First-principles data

## amorphous SiO2 with 4.1 OH/nm², reaction benzaldehyde → C7H6O* (in which the surface's O-Si bond parts), slab cell with a surface area of 1.45 nm²
r²SCAN+rVV10 results
remark: one patch of a glass that a learned potential made; the slab has a lower form
C-O distance at the transition state (a bond that the reaction forms): 1.92 Å
O-Si distance at the transition state (a bond that the reaction forms): 1.93 Å
O-Si distance at the transition state (a bond that the reaction breaks): 1.83 Å
lower bound on the transition state's imaginary frequency: 239 cm-1